Calculations on B substituting for P in SrPdP (I41md) (1 in 10) with DFT (PBEsol) yield a substitution energy E$_{sub}$ of 2.67 eV.
Calculations on the TiV$_{2}$Ru(110) surface (F-43m) (t$_{film}$ = 4.2 Å) with DFT (PBEsol) yield a surface energy σ of 2.61 J m-2.